Calculated properties

Within r2SCAN, an added Ge atom in a-La2O3 (total cell charge +4, mean over cells of the lowest-energy site) (remark: this method missed its lab check; a learned potential made the glass) is found to have a dNN of Ge of 1.75 Å.
Ge substituting for Ga at the As core of the full 60° dislocation in GaAs [F-43m, No. 216] (Burgers vector 1/2⟨110⟩, line along ⟨110⟩, glide plane (111), core structure: glide set, with a 5/7 ring and a single period, one defect per 16.0 Å of line) was studied in r2SCAN, where its Ge nearest-neighbour distance at the dislocation core (q = +1) equals 2.40 Å, its Löwdin Q(Ge), core site, charge state +1 equals 0.25 e, its distance from the dislocation core center to the most stable site, q = +1 equals 2.9 Å and its excess Voronoi cell volume in the defect-free core at its preferred segregation site (charge state +1) equals -6.3 %.
Rh-site Ge impurity at the edge dislocation (b = 1/2⟨110⟩) in Rh [Fm-3m, No. 225] (b = 1/2⟨110⟩, ξ ∥ ⟨112⟩, (111) glide plane, defect repeated periodically every 9.3 Å along the line) was studied in PBEsol, where its shortest bond length of Ge at the dislocation core equals 2.48 Å, its Löwdin atomic charge of Ge at the dislocation core equals -0.35 e, its separation between the most favourable binding site and the centre of the dislocation core equals 3.8 Å and its percentage excess in Voronoi volume at its preferred site in the pristine core equals -2.2 %.
Germanium on the boron sublattice at the As-core 90° Shockley partial dislocation in BAs [F-43m, No. 216] (Burgers vector 1/6⟨112⟩, line along ⟨110⟩, glide plane (111), core structure: glide set, with the double-period reconstruction, one defect per 13.5 Å of line) was studied in r2SCAN, where its dNN(Ge), bulk, q = +1 equals 2.32 Å and its Löwdin charge of Ge in the bulk, charge state +1 equals 0.14 e.
Within r2SCAN, Ge_Si at a 60-degree perfect dislocation in Si [Fd-3m, No. 227] (Burgers vector 1/2⟨110⟩, line along ⟨110⟩, glide plane (111), core structure: glide set, with a 5/7 ring and its core atoms paired along the line, one defect per 15.4 Å of line) is found to have a Ge nearest-neighbour distance at the dislocation core (q = 0) of 2.42 Å, a Löwdin Q(Ge), core site, charge state 0 of -0.07 e, a distance from the dislocation core center to the most stable site, q = 0 of 3.7 Å and an excess Voronoi cell volume in the defect-free core at its preferred segregation site (charge state 0) of 13.2 %.
Within r2SCAN, an interstitial Ge atom in a-SiOₓ (x = 1.5) (total cell charge 0, mean over cells of the lowest-energy site) (remark: this method missed its lab check; the glass is a bond-switching model) is found to have a dNN of Ge of 2.30 Å.
Within r2SCAN, a single Ge interstitial in amorphous SiO2 containing one OH group for every six Si atoms (total cell charge 0, mean over cells of the lowest-energy site) (remark: this method missed its lab check; the glass is a bond-switching model) is found to have a dNN of Ge of 1.74 Å.
Within r2SCAN, Ge on P's site at the P core of the 90° Shockley partial in InP [F-43m] (Burgers vector 1/6⟨112⟩, line along ⟨110⟩, glide plane (111), core structure: glide set, with the double-period reconstruction, one defect per 16.7 Å of line) is found to have a dNN(Ge), bulk, q = -1 of 2.56 Å and a Löwdin charge of Ge in the bulk, charge state -1 of -0.38 e.